At the PBEsol level, La4Y2O9 (space group R3) ((0001) biaxial strain, ε = -0.5%) shows an electron effective mass of 1.13 electron masses. According to PBE, GeSi2O6 (space group C222) (+1% uniaxial strain along [001]) has an electron effective mass of 0.54 electron masses. At the PBEsol level, Zn2SSe (space group P3m1) (+2% biaxial strain in the (0001) plane) shows an electron effective mass of 0.13 electron masses. At the revPBE level, InAlO3 (space group R3c) shows an electron effective mass of 0.28 electron masses. At the rev-vdW-DF2 level, hexagonal BN (+5.4% shear deformation between [1-100] and [11-20]) shows an electron effective mass of 0.53 electron masses. At the LDA level, wurtzite CuCl (space group P63mc) (+0.8% uniaxial strain along [1-100]) shows an electron effective mass of 0.18 electron masses. When unstrained CuCl (F-43m) is measured, the electron mass is 0.43 m_e. According to PBEsol+U, GeSiO4 (space group Cmmm) has an electron effective mass of 0.34 electron masses. According to WC, GaAlPAs (space group Pmm2) (-2.4% [010] uniaxial strain, lateral dimensions fixed) has an electron effective mass of 0.31 electron masses. According to rSCAN, melilite-type Sr2MgGe2O7 (+1% strain applied along the [001] axis) has an electron effective mass of 0.42 electron masses. According to PBEsol, 4H-SiC (+1.6% strain applied along the [1-100] axis) (remark: doubtful: the result may have an error that comes from the set-up or the analysis) has an electron effective mass of 0.34 electron masses. In the lab, unstrained SiC (4H, P63mc) shows an electron mass of 0.36 m_e (conductivity). According to r²SCAN+rVV10, GaB2N3 (space group Fmm2) has an electron effective mass of 0.55 electron masses. According to PBEsol, Li4YNbO6 (space group C2) has an electron effective mass of 0.96 electron masses. At the GFN1-xTB (tight binding) level, HfTi3O8 (space group Cm) ((100) plane strained biaxially by +2%, remaining dimensions unchanged) shows an electron effective mass of 3.02 electron masses. At the PBE level, Ge2Bi2Te5 (space group Cm) (+2% biaxial strain in the (100) plane, other dimensions held) (remark: doubtful: the gap is so narrow that the bands may be inverted) shows an electron effective mass of 0.15 electron masses. At the GFN1-xTB (tight binding) level, GeSi5C6 (space group P3m1) shows an electron effective mass of 0.64 electron masses. At the PBE level, Na3LiS4 (space group P-3m1) (+2.4% biaxial strain in the (0001) plane, other dimensions held) shows an electron effective mass of 0.72 electron masses. At the optB88-vdW level, NaLaTi2O6 (space group I-42m) (remark: doubtful) shows an electron effective mass of 0.72 electron masses. At the PBEsol level, In2Al5AsSb4P2 (space group Cm) (+1% uniaxial strain along [100], other dimensions held) shows an electron effective mass of 0.09 electron masses. At the PBEsol level, CuPt-ordered InAlP2 (space group R3m) (-3.6% biaxial strain in the (0001) plane) shows an electron effective mass of 0.30 electron masses. According to PBE+D3(BJ), Ga8Se7S (space group P3m1) has an electron effective mass of 0.12 electron masses. According to PBE, Cu2AlGaO4 (space group P-3m1) (-2% biaxial strain in the (0001) plane) has an electron effective mass of 0.53 electron masses. At the r²SCAN level, GaAlB2N4 (space group Amm2) (+2% strain applied along the [100] axis) shows an electron effective mass of 0.59 electron masses. At the PBE level, Mg2CdZn2O5 (space group R3m) ((10-10) biaxial strain, ε = +0.75%) shows an electron effective mass of 0.19 electron masses. At the PBEsol level, Cd2MnSeTe2 (space group Imm2) ((001) biaxial strain, ε = -2%) (remark: doubtful: the gap is so narrow that the bands may be inverted) shows an electron effective mass of 0.04 electron masses. At the PBE level, TaNbO5 (space group Pm) ((001) biaxial strain, ε = +3%) (remark: doubtful) shows an electron effective mass of 0.44 electron masses. At the PBE+rVV10L level, Sr2PbTiO6 (space group P4mm) shows an electron effective mass of 0.32 electron masses. According to PBEsol, Sr2BiNbO6 (space group Pmm2) (under 4 GPa pressure) has an electron effective mass of 1.54 electron masses. According to PBE, w-AlN (-2% strain applied along the [0001] axis) has an electron effective mass of 0.30 electron masses. According to mBJ, Cd4ZnSe5 (space group I-4m2) (+1.6% strain applied along the [001] axis) has an electron effective mass of 0.17 electron masses. According to PBE, Ga5AlP3As3 (space group Pmm2) (+1% uniaxial strain along [001]) (remark: doubtful) has an electron effective mass of 0.08 electron masses. According to LDA, CaSn2CdO4 (space group Pm) (under 1.5 GPa pressure) has an electron effective mass of 0.49 electron masses. At the PBEsol level, La3Ti2N3O4 (space group I-4m2) (-0.5% uniaxial strain along [001]) shows an electron effective mass of 0.43 electron masses.